Task: estimate the rSCAN result for L12 VIr3 (+1.5% axial strain in the [001] direction).
Answer: average DOS within approximately ±0.2 eV of the Fermi level 0.484 states/eV per atom and average band velocity magnitude at E_F 5.146 10⁵ m/s

Task: estimate the MS0 result for Nb2WMo (Fm-3m, No. 225).
Answer: average DOS within approximately ±0.2 eV of the Fermi level 0.561 states/eV per atom and average band velocity magnitude at E_F 8.428 10⁵ m/s